Simulation summary

[HSE06 hybrid DFT] CaZnSi2N4 [#82] (remark: doubtful): harmonic average of the effective mass of holes over crystal directions = 3.109 m0